{"compound": "Rh", "space_group": "Fm-3m", "system": "substitutional-interstitial Cu-N pair (Cu on the Rh site), separated by 4.26 Å, 1 host atom adjacent to both, 6 Rh around N, 108-site supercell", "method": "RPBE on rescaled r²SCAN geometries", "remark": "not checked against measurements", "binding energy (positive if they attract) [eV]": 0.030}
{"compound": "amorphous ternary oxide containing indium and zinc in a mole ratio of 2 to 1", "system": "O atom (bonded to 3 In and 1 Zn; 3.70 Å from the defect) at an O vacancy (charge +2; the missing O was bonded to 3 In and 1 Zn; nearest metals In at 2.0 Å, Zn at 2.4 Å, In at 2.5 Å, In at 2.6 Å and Zn at 3.2 Å)", "method": "DFT (r2SCAN)", "remark": "such values missed their lab check; a learned potential made the glass; the sign means little, as η is near 1", "quadrupole coupling C_Q of ¹⁷O [MHz]": -1.90, "field-gradient asymmetry η": 0.96}
{"compound": "amorphous Ga-Zn oxide (Ga:Zn = 1:2)", "system": "O atom (of those within 4 Å) whose 1s level changes most at an O vacancy (charge +2)", "method": "r²SCAN with a full core hole", "remark": "such values missed their lab check; a learned potential made the glass; most sites include a lasting rearrangement of the glass", "shift of the centroid of the O K-edge absorption (relative to the same atom without the defect, mean over 31 sites) [eV]": -0.05, "shift of the centroid of the O K-edge absorption (relative to the same atom without the defect, lowest of 31 sites) [eV]": -0.74, "shift of the centroid of the O K-edge absorption (relative to the same atom without the defect, highest of 31 sites) [eV]": 0.55, "scatter (1σ) of the shift of the centroid of the O K-edge absorption (over 31 sites) [eV]": 0.25, "shift of the centroid of the O K-edge absorption (relative to the same atom without the defect, mean over the 5 sites where it's bonded to 2 Ga and 1 Zn) [eV]": -0.06, "shift of the centroid of the O K-edge absorption (relative to the same atom without the defect, mean over the 4 sites where it's bonded to 2 Ga and 2 Zn) [eV]": -0.08}
{"compound": "TiTaN2", "space_group": "I41/amd", "system": "Na on Ti's site, an ordered alloy", "method": "DFT (r2SCAN)", "remark": "not checked against measurements", "solution energy (against bulk Na and bulk Ti) [eV]": 1.55}